First-principles data

| crystal | space group | case | theory | result |
|---|---|---|---|---|
| CaF2-type cobalt disilicide | - | biaxial ε∥ = -1%, (111) plane | r2SCAN+rVV10 | resistivity times mean free path, ρλ (in the basal plane) 9.152 10⁻¹⁶ Ω m²; resistivity times mean free path, ρλ (along c) 9.416 10⁻¹⁶ Ω m²; energy relative to the unstrained cell 2.905 meV/atom; mean in-plane stress, positive in tension -3.762 GPa |
| MgScTi | P3m1 | on the lattice of MgScZr | optPBE-vdW | resistivity times mean free path, ρλ (in the basal plane) 18.28 10⁻¹⁶ Ω m²; resistivity times mean free path, ρλ (along c) 36.84 10⁻¹⁶ Ω m² |
| tetragonal Al1 Si2 | P4/mmm | - | r²SCAN | resistivity times mean free path, ρλ (in the basal plane) 5.863 10⁻¹⁶ Ω m²; resistivity times mean free path, ρλ (along c) 5.932 10⁻¹⁶ Ω m² |
| tetragonal silicon phosphide | I4mm | - | GGA-PBEsol | resistivity times mean free path, ρλ (in the basal plane) 7.387 10⁻¹⁶ Ω m²; resistivity times mean free path, ρλ (along c) 52.36 10⁻¹⁶ Ω m² |
| tetragonal In1 Mo1 Ti2 | P4/mmm | - | r²SCAN | resistivity times mean free path, ρλ (in the basal plane) 14.73 10⁻¹⁶ Ω m²; resistivity times mean free path, ρλ (along c) 14.74 10⁻¹⁶ Ω m² |
| tetragonal Rh2 Sc1 Si2 | I4/mmm | - | GGA-PBEsol | resistivity times mean free path, ρλ (in the basal plane) 18.35 10⁻¹⁶ Ω m²; resistivity times mean free path, ρλ (along c) 10.35 10⁻¹⁶ Ω m²; Poisson's ratio (Hill average) 0.291; longitudinal speed of sound in a polycrystal 6.605 km/s; transverse speed of sound in a polycrystal 3.583 km/s; elastic Debye temperature 480.6 K |
| tetragonal Ga2 In1 Zr1 | I-4m2 | at the lattice parameters of ZrInAl2 | r²SCAN | resistivity times mean free path, ρλ (in the basal plane) 16.03 10⁻¹⁶ Ω m²; resistivity times mean free path, ρλ (along c) 17.44 10⁻¹⁶ Ω m² |
| IrNiSi4 | R-3m | - | GGA-PBEsol | resistivity times mean free path, ρλ (in the basal plane) 16.31 10⁻¹⁶ Ω m²; resistivity times mean free path, ρλ (along c) 18.18 10⁻¹⁶ Ω m²; Poisson's ratio (Hill average) 0.382; longitudinal speed of sound in a polycrystal 5.777 km/s; transverse speed of sound in a polycrystal 2.527 km/s; elastic Debye temperature 351.2 K |
| rhombohedral Ag1 C1 Lu2 | R-3m | - | r²SCAN | resistivity times mean free path, ρλ (in the basal plane) 11.34 10⁻¹⁶ Ω m²; resistivity times mean free path, ρλ (along c) 14.44 10⁻¹⁶ Ω m² |
| tetragonal Ga1 Sc1 Zr1 | P4/nmm | - | GGA-PBEsol | resistivity times mean free path, ρλ (in the basal plane) 14.82 10⁻¹⁶ Ω m²; resistivity times mean free path, ρλ (along c) 45.22 10⁻¹⁶ Ω m²; Poisson's ratio (Hill average) 0.285; longitudinal speed of sound in a polycrystal 5.135 km/s; transverse speed of sound in a polycrystal 2.817 km/s; elastic Debye temperature 345.1 K |
| hexagonal Cu2 Ga3 La1 | P6/mmm | - | GGA-PBEsol | resistivity times mean free path, ρλ (in the basal plane) 13.68 10⁻¹⁶ Ω m²; resistivity times mean free path, ρλ (along c) 15.83 10⁻¹⁶ Ω m²; Poisson's ratio (Hill average) 0.267; longitudinal speed of sound in a polycrystal 4.716 km/s; transverse speed of sound in a polycrystal 2.660 km/s; elastic Debye temperature 343.3 K |
| tetragonal Si1 Ta1 | I41/amd | - | GGA-PBEsol | resistivity times mean free path, ρλ (in the basal plane) 7.910 10⁻¹⁶ Ω m²; resistivity times mean free path, ρλ (along c) 8.413 10⁻¹⁶ Ω m² |
| trigonal S1 Zr2 | P-3m1 | - | GGA-PBEsol | resistivity times mean free path, ρλ (in the basal plane) 27.67 10⁻¹⁶ Ω m²; resistivity times mean free path, ρλ (along c) 22.04 10⁻¹⁶ Ω m² |
| tetragonal Cu1 In1 Pt2 | I4/mmm | - | r²SCAN | resistivity times mean free path, ρλ (in the basal plane) 12.52 10⁻¹⁶ Ω m²; resistivity times mean free path, ρλ (along c) 8.051 10⁻¹⁶ Ω m² |
| tetragonal Ag2 Ca1 Ge1 Si1 | I4mm | - | GGA-PBEsol | resistivity times mean free path, ρλ (in the basal plane) 17.25 10⁻¹⁶ Ω m²; resistivity times mean free path, ρλ (along c) 11.53 10⁻¹⁶ Ω m²; Poisson's ratio (Hill average) 0.301; longitudinal speed of sound in a polycrystal 4.671 km/s; transverse speed of sound in a polycrystal 2.493 km/s; elastic Debye temperature 309.9 K |
| cubic molybdenum | Im-3m | biaxial ε∥ = +1.6%, (111) plane | LDA | resistivity times mean free path, ρλ (in the basal plane) 5.780 10⁻¹⁶ Ω m²; resistivity times mean free path, ρλ (along c) 5.785 10⁻¹⁶ Ω m²; mean in-plane stress, positive in tension 6.837 GPa |
| Ba2Zn2SiAl | P-6m2 | - | GGA-PBEsol | resistivity times mean free path, ρλ (in the basal plane) 16.71 10⁻¹⁶ Ω m²; Poisson's ratio (Hill average) 0.281; longitudinal speed of sound in a polycrystal 3.877 km/s; transverse speed of sound in a polycrystal 2.141 km/s; elastic Debye temperature 236.2 K |
| rhombohedral C2 Nb1 Sc1 | R-3m | at the lattice parameters of TiNbC2 | GGA-PBEsol | resistivity times mean free path, ρλ (in the basal plane) 27.25 10⁻¹⁶ Ω m²; resistivity times mean free path, ρλ (along c) 22.61 10⁻¹⁶ Ω m² |
| tetragonal Ca1 Ga1 La2 | P4mm | - | r²SCAN | resistivity times mean free path, ρλ (in the basal plane) 20.78 10⁻¹⁶ Ω m²; resistivity times mean free path, ρλ (along c) 73.39 10⁻¹⁶ Ω m² |
| L10 PtPd | P4/mmm | - | r²SCAN | resistivity times mean free path, ρλ (in the basal plane) 4.257 10⁻¹⁶ Ω m²; resistivity times mean free path, ρλ (along c) 4.521 10⁻¹⁶ Ω m² |
| PtLi2In | P4/mmm | on the lattice of PtAu2In | r²SCAN | resistivity times mean free path, ρλ (in the basal plane) 10.84 10⁻¹⁶ Ω m²; resistivity times mean free path, ρλ (along c) 13.14 10⁻¹⁶ Ω m² |
| tetragonal C1 In1 Sc1 Ti2 | P4/mmm | - | GGA-PBEsol | resistivity times mean free path, ρλ (in the basal plane) 16.08 10⁻¹⁶ Ω m²; resistivity times mean free path, ρλ (along c) 13.89 10⁻¹⁶ Ω m²; Poisson's ratio (Hill average) 0.206; longitudinal speed of sound in a polycrystal 6.981 km/s; transverse speed of sound in a polycrystal 4.246 km/s; elastic Debye temperature 556.0 K |
| cubic gold | Fm-3m | under uniaxial strain of +1.5% in the [111] direction | GGA-PBEsol | resistivity times mean free path, ρλ (in the basal plane) 8.293 10⁻¹⁶ Ω m²; resistivity times mean free path, ρλ (along c) 8.482 10⁻¹⁶ Ω m²; uniaxial stress, positive in tension 1.151 GPa |
| rhombohedral Ag2 Al1 Ba1 | R-3m | at the lattice parameters of BaCu2Al | r²SCAN | resistivity times mean free path, ρλ (in the basal plane) 10.14 10⁻¹⁶ Ω m²; resistivity times mean free path, ρλ (along c) 37.88 10⁻¹⁶ Ω m² |